Ba3As2S8 [P-3m1], -0.75% biaxial strain in the (0001) plane by LDA → calculated band gap 0.96 eV
WSn2 [Fddd] by SevenNet-0 (machine-learned potential) → incompressibility 123 GPa
RbAuF6 [R-3, #148], (0001)-plane biaxial strain: +0.5% by r²SCAN → energy difference ΔE with respect to the unstrained lattice -0.153 meV/atom, average in-plane stress (tensile positive) 0.245 GPa
Ca2NiAu3Ga4 [P-4m2, #115], (100)-plane biaxial strain: +2.4% by HISS (remark: doubtful) → energy difference ΔE with respect to the unstrained lattice 7.205 meV/atom
Sn3Ge2Si [P3m1, #156] by MS-PBEl (remark: doubtful: it includes the strain energy of another functional's geometry) → heat of formation 0.14 eV/atom
Ge3Si2C [Cm] by PBEsol → cell volume per atom 17.6 Å³ per atom
MgCuZn2O4 [I-42m, #121], at a pressure of 2 GPa by r²SCAN → volumetric strain -1.364 %
Pr2Zr2O5S2 [I4/mmm], +3% biaxial strain in the (001) plane by HSE06 → calculated band gap 3.30 eV
Zr2Ta2Ge3 [C2/m] by r²SCAN → cell volume per atom 18.3 Å³ per atom
Nb5W4 [I4/mmm, #139], (001)-plane biaxial strain: -1% by MACE-MPA-0 (machine-learned potential) → energy difference ΔE with respect to the unstrained lattice 5.299 meV/atom, average in-plane stress (tensile positive) -4.975 GPa
Lu2ScAuO6 [P-1, #2], constrained to the Lu2ScCuO6 lattice by r²SCAN → strong optical absorption onset E_onset at 10 μm⁻¹ 3.088 eV, spectral reflectance at 589 nm 17.24 %, index of refraction n for 589 nm light 2.420, extinction coefficient κ (λ = 589 nm) 0.000, index of refraction n for 193 nm light 2.608, extinction coefficient κ (λ = 193 nm) 0.919
KTlI2 [R-3m, #166], at a pressure of 4 GPa by PBEsol → cell volume per atom 35.4 Å³ per atom